Computed values

crystal, space group, theory, result
YIrSi, P4/nmm, DFT-r2SCAN, interband ε2 (0.5 eV) 28; interband ε2 (0.75 eV) 30; interband ε2 (1 eV) 27; interband ε2 (1.25 eV) 21; interband ε2 (1.5 eV) 19; interband ε2 (2 eV) 15
Sr2MgNbO6, Fm-3m, DFT-r2SCAN, interband ε2 (0.5 eV) 7.0; interband ε2 (0.75 eV) 4.0; interband ε2 (1 eV) 1.2; interband ε2 (1.25 eV) 0.48; interband ε2 (1.5 eV) 0.44; interband ε2 (2 eV) 0.09
CuInGa, P4/nmm, DFT-r2SCAN, interband ε2 (3 eV) 6.7; interband ε2 (5 eV) 5.0
TiNbGa, P63/mmc, DFT-r2SCAN, interband ε2 (3 eV) 16; interband ε2 (5 eV) 10
AuPb3, I-42m, DFT-r2SCAN, interband ε2 (0.5 eV) 205; interband ε2 (0.75 eV) 107; interband ε2 (1 eV) 74; interband ε2 (1.25 eV) 49; interband ε2 (1.5 eV) 41; interband ε2 (2 eV) 27
Y4SbAsS2, P2/m, DFT-r2SCAN, interband ε2 (3 eV) 7.5; interband ε2 (5 eV) 7.1
Pd4PtCu3, Immm, DFT-r2SCAN, interband ε2 (3 eV) 10; interband ε2 (5 eV) 5.0
BaRh3Ga2, P6/mmm, DFT-r2SCAN, interband ε2 (3 eV) 7.7; interband ε2 (5 eV) 5.4
Sc4IrGa12, Im-3m, DFT-r2SCAN, interband ε2 (3 eV) 16; interband ε2 (5 eV) 11
Ni3Cu, P-6m2, DFT-r2SCAN, interband ε2 (0.5 eV) 46; interband ε2 (0.75 eV) 57; interband ε2 (1 eV) 44; interband ε2 (1.25 eV) 34; interband ε2 (1.5 eV) 31; interband ε2 (2 eV) 24
Zr2Ni2Zn3, C2/m, DFT-r2SCAN, interband ε2 (3 eV) 15; interband ε2 (5 eV) 8.5
Ag4Zn3, P6/mmm, DFT-r2SCAN, interband ε2 (3 eV) 6.5; interband ε2 (5 eV) 3.4
TiPd3In, C2/c, DFT-r2SCAN, interband ε2 (3 eV) 21; interband ε2 (5 eV) 6.4
Sr2Pd2Al3, C2/m, DFT-r2SCAN, interband ε2 (3 eV) 8.3; interband ε2 (5 eV) 4.6
Ti2NiRu, P4/mmm, DFT-r2SCAN, interband ε2 (3 eV) 28; interband ε2 (5 eV) 12
TlInS, P21/m, r2SCAN+rVV10, interband ε2 (0.5 eV) 3.6; interband ε2 (0.75 eV) 8.8; interband ε2 (1 eV) 10; interband ε2 (1.25 eV) 12; interband ε2 (1.5 eV) 15; interband ε2 (2 eV) 19